* amorphous Al2O3 with 7.2 F atoms/nm², surface Al atom (bonded to 2 O and F, and to C of the adsorbate; 0.9 Å below the adsorbate-free surface's top heavy atom) beside reacted AlMe3 (split into C2H6Al (on F) and CH3 (on Al)), 0.90 nm⁻² coverage: r2SCAN ΔSCF on r2SCAN+rVV10 geometries (remark: its lab check passed, but had no case like this; one small patch, and a learned potential made the glass; the surface is metastable, as it has a lower form; other products may be lower) ΔEB(Al 2p3/2) relative to the substrate line -0.46 eV, initial-state contribution to the Al 2p3/2 core-level shift relative to the substrate peak -0.70 eV, relaxation contribution to the Al 2p3/2 chemical shift with respect to the substrate peak 0.24 eV